| Compound | Symmetry | Theory | m$_e$* [mₑ] |
|---|---|---|---|
| Y$_2$C$_3$N$_6$ | #12 | PBEsol | 0.78 |